1. GeSi6C (space group Pm): GGA-PBEsol lattice constant a 6.379 Å, lattice constant b 3.659 Å, lattice constant c 6.401 Å, density 2.981 g/cm³, mean distance to the nearest neighbour 2.146 Å, β of the conventional cell 109.3 °